gas-phase reaction Ir(Me-amd)(chd) → Ir(Me-amd) + chd, Me-amd: N,N'-dimethylacetamidinato, chd: 1,3-cyclohexadiene
functional: PBE0-D3(BJ)
remark: not checked against measurements
bond dissociation enthalpy at 298 K: 413.4 kJ mol⁻¹
ΔS of reaction at T = 298 K and p = 1 bar: 201 J/(mol K)

gas-phase reaction SiMe3(OH) → SiMe2(OH) + Me
functional: PBE0-D3(BJ)
bond dissociation enthalpy at 298 K: 376.0 kJ mol⁻¹
ΔS of reaction at T = 298 K and p = 1 bar: 167 J/(mol K)

gas-phase reaction AlF3(C2H4) → AlF3 + C2H4
functional: r2SCAN-D4//PBE0-D3(BJ)
remark: this method missed its lab check
bond dissociation enthalpy at 298 K: 73.6 kJ mol⁻¹

gas-phase reaction Si(NH2)3(NMe2) → Si(NH2)3 + NMe2
functional: CCSD(T)//PBE0-D3(BJ)
remark: not checked against measurements
bond dissociation enthalpy at 298 K: 421.4 kJ mol⁻¹

the gas-phase reaction RuBr3 → RuBr2 + Br
functional: PBE0-D3(BJ)
remark: not checked against measurements; spin-orbit coupling is treated only roughly
bond dissociation enthalpy at 298 K: 201.0 kJ mol⁻¹
ΔS of reaction at T = 298 K and p = 1 bar: 105 J/(mol K)

gas-phase reaction GeI2 → GeI + I
functional: CCSD(T)//PBE0-D3(BJ)
remark: spin-orbit coupling is treated only roughly
bond dissociation enthalpy at 298 K: 251.8 kJ mol⁻¹

gas-phase reaction NbCl3 → NbCl2 + Cl
functional: r2SCAN-D4//PBE0-D3(BJ)
remark: not checked against measurements
bond dissociation enthalpy at 298 K: 426.9 kJ mol⁻¹

gas-phase reaction As(iBu)Cl2 → AsCl2 + iBu
functional: r2SCAN-D4//PBE0-D3(BJ)
bond dissociation enthalpy at 298 K: 233.5 kJ mol⁻¹